Task: estimate the r²SCAN+rVV10 result for triclinic Ru(HF2)F4 (P-1).
Answer: energy separation to the next valence band of the same spin 0.38 eV

Q: What does r²SCAN give for monoclinic lithium copper tungsten oxide (Li4CuWO6) (C2)?
A: The energy separation to the next valence band of the same spin is 0.51 eV.

Q: What does r²SCAN+U give for tetragonal SrFeCmO4 (I4mm)?
A: The energy separation to the next valence band of the same spin is 0.19 eV.

Task: estimate the r²SCAN result for zircon-type gadolinium orthovanadate.
Answer: energy separation to the next valence band of the same spin 0.01 eV